Computed values

With GFN1-xTB (tight binding), we obtain for CuPt-ordered GaP0.5As0.5 (R3m-ordered, unlike-pair fraction 50%) an E_rel (reference: R3m ordering, 25% unlike pairs) of -5.951 meV per atom.
With DFT (PBE), we obtain for ordered CdS0.5Se0.5 in R3m, rhombohedral (R3m-ordered, unlike-pair fraction 38%) an E_rel (reference: R3m ordering, 25% unlike pairs) of 0.164 meV per atom.
Calculations on GaAl2B2N5 in R3m (R3m order with 12% unlike pairs) with DFT-LDA (remark: doubtful: it includes the strain energy of another functional's geometry) yield an E_rel (reference: R3m ordering, 25% unlike pairs) of -5.129 meV per atom.